First-principles data

At the r²SCAN level, MgSn2As2 (magnesium tin arsenide) (R-3m) shows a density ρ of 5.67 g/cm3, a ΔE vs. competing phases of 71 meV per atom, an energy of cohesion of 3.05 eV/atom and an electronic DOS g(EF) of 0.23 per eV per atom.
According to r²SCAN, Ca2Ag2O3 (calcium silver oxide) (Pmm2) (spin-unpolarized) has a ΔHf of -1.8 eV/atom.
At the G₀W₀@r2SCAN level, V2O5 (vanadium oxide) (Pnma) shows a computed smallest vertical QP gap minus fundamental QP gap (G₀W₀ without e–h interaction) of 0.15 eV.
At the r2SCAN+U level, Cr2O5 (chromium oxide) (Pmmn) shows a bulk elastic modulus of 45 GPa.
According to r2SCAN+rVV10, Ag4Se (silver selenide) (Cmcm) has a magnetic moment per atom of 0.0 μ_B/atom.
According to r2SCAN+U, Gd2NiO4 (gadolinium nickel oxide) (I4/mmm) has a density ρ of 8.44 g/cm3 and a ΔE vs. competing phases of 144 meV per atom.
According to r2SCAN+U, the (010) facet of SrNiO2 (strontium nickel oxide) (Cmcm) (spin-unpolarized) has a specific surface energy of 0.7 J/m^2.
According to r²SCAN, In3SnO6 (indium tin oxide) (R-3) has a bulk elastic modulus of 152 GPa.
According to r²SCAN, BC3N (R-3m) has a shear modulus μ of 107 GPa and a Young's modulus E of 256 GPa.
At the HSE06 level, perovskite TcCaO3 shows a computed minimum vertical gap between the valence and conduction bands of 2.62 eV.
According to r2SCAN+rVV10, MgNaPS4 (I-4) has a volume per atom of 25 Å³ per atom.
According to the learned potential PET-MAD, at its own relaxed structure and not DFT's, Y2MgO4 (P21/m) has a MLIP-relaxed volume of 14.71 Å³ per atom, a MLIP formation energy (MLIP-relaxed structures) of -3.472 eV/atom and a MLIP energy above competing phases (MLIP-relaxed structures) of 163 meV per atom.
At the HSE06 level, Ba7Gd6NiTe12 (barium gadolinium nickel telluride) (R-3) shows a computed minimum vertical gap between the valence and conduction bands of 0.46 eV.
At the r2SCAN+rVV10 level, CoIr2S5 (cobalt iridium sulfide) (P21/m) shows a magnetic moment per atom of 0.0 μ_B/atom.
According to r²SCAN, PbZr2O2 (lead zirconium oxide) (I4/mmm) has a volume per atom of 16 Å³ per atom.
At the HSE06+D3 level, MgZn4Te5 (R3m) shows a computed E_gap of 2.5 eV.